First-principles data

Q: What does EAM (force field) give for TiTaMo2 [F-43m] (remark: without LO-TO splitting)?
A: The top optical phonon is 264 cm-1.